CaZrGeO5 (space group P-1, #2) | r2SCAN meta-GGA | computed VBM–CBM gap: 4.53 eV
hexagonal BaVS3 (space group P63/mmc, #194) | r2SCAN meta-GGA | crystal density: 4.21 g cm⁻³ | energy above the lowest-energy combination of other phases: 45 meV/atom | cohesive energy: 4.75 eV per atom | N(EF): 0.43 per eV per atom [observed: density 4.28 g/cm³ (hexagonal, X-ray diffraction)]
WMo2Te6 (space group P-6m2) | r2SCAN+D4 | electron density-of-states effective mass: 2.24 mₑ | minimum CB to CB+1 separation ΔE_min around the CBM: 0.00 eV | lightest principal electron mass: 0.60 mₑ | vertical energy gap from the conduction band edge to the next band up: 0.00 eV | hole density-of-states effective mass: 1.71 mₑ | closest approach in energy of the top valence band to the next lower band around the VBM: 0.14 eV
Ge3P2 (space group Imma, #74) | r2SCAN meta-GGA | crystal density: 3.73 g cm⁻³ | cohesive energy: 3.67 eV per atom
NaCrSn2Se6 (space group P-31m) | r2SCAN+rVV10 | E_f: -0.71 eV per atom
HfOS (space group P213, #198) | r2SCAN+rVV10 | crystal density: 8.29 g cm⁻³ | energy above the lowest-energy combination of other phases: -19 meV/atom | cohesive energy: 7.06 eV per atom
NaBiTi2O6 (space group R3, #146) | r2SCANh | computed VBM–CBM gap: 3.90 eV [observed: Na0.5Bi0.5TiO3 (alloy, R3c): optical gap 3.03 eV (ceramic, UV-visible)]
LuTeI (space group Pmmn, #59) | r2SCAN meta-GGA | effective mass of electrons: 0.55 mₑ